Simulation summary

compound & symmetry & functional & remark & maximum zone-center phonon frequency (no LO-TO splitting) [cm-1] \\
\hline
magnesium hexafluorogermanate & Fm-3m & SOGGA & without LO-TO splitting & 683 \\